Calculated properties

ordered Sr1.75Ca0.25P (space group R3m) by r2SCAN+SOC → calculated band gap 0.00 eV
Zn2Pb3S3Se2 (space group R-3m) by DFT-PBEsol → lowest optical phonon at the zone centre (negative if imaginary) 29.66 cm⁻¹
Cu2SbTe (space group P-6m2) by mBEEF → density of states within about 0.2 eV of the Fermi level 0.425 states/eV per atom
Li2InGaSe4 (space group I-4), at a pressure of 8 GPa by DFT-r2SCAN → volume 21.3 Å³/atom
HfCrC (space group P3m1) by MACE-MPA-0 (machine-learned potential) (remark: without LO-TO splitting) → highest zone-center phonon 473 cm-1
GaAl2P3 (space group Immm), using the GaAl2As3 cell parameters by rSCAN → density of states within about 0.2 eV of the Fermi level 0.476 states/eV per atom
Sr2ThLi2S5 (space group C2/m) by SG4 → volume 22.4 Å³/atom
Zn5AuCu2 (space group I4/mmm), using the Pd5AuCu2 cell parameters by r2SCAN+SOC → density of states within about 0.2 eV of the Fermi level 0.240 states/eV per atom
In6AlN6Sb (space group R3m) by MACE-MPA-0 (machine-learned potential) → lowest optical phonon at the zone centre (negative if imaginary) 20.98 cm⁻¹
LaCoAl5 (space group P4/mmm) by DFT-PBEsol (remark: without LO-TO splitting) → highest zone-center phonon 381 cm-1
In3Al2P2Sb3 (space group R3m), ε_biax = -1.5% in the (0001) plane by DFT-PBEsol (remark: without LO-TO splitting) → highest zone-center phonon 420 cm-1
In4GaP2Sb3 (space group R3m), -2% biaxial strain in the (0001) plane by DFT-r2SCAN (remark: without LO-TO splitting) → highest zone-center phonon 341 cm-1